| Formula | Symmetry | System | experiment | Theory | Result |
|---|---|---|---|---|---|
| TiMoSe2Te2 | P3m1 | on the lattice of WMoSe2Te2 | - | PBEsol | DOS within ~0.2 eV of EF 0.373 states/eV per atom |
| tin dioxide | P3221 | - | SnO2 (P42/mnm): refractive index = 2 (mean index); SnO2 (rutile, P42/mnm): electronic permittivity = 4 | PBEsol | lowest optical-branch frequency at the BZ center (negative for an imaginary mode) 96.24 cm^-1; one-third of the trace of the high-frequency dielectric tensor 3.966; static refractive index n(0) averaged over directions 1.992 |
| Pb4SeTe3 | R-3m | uniaxially strained by +3% along [11-20], zero transverse strain | - | HSE06 | calculated VBM–CBM gap 1.1 eV |
| GeReS2Se2 | P3m1 | in the PdReS2Se2 lattice | - | RPBE | DOS within ~0.2 eV of EF 0.505 states/eV per atom; spin polarization near the Fermi level 55.94 %; highest spin moment of any atom 0.665 μB |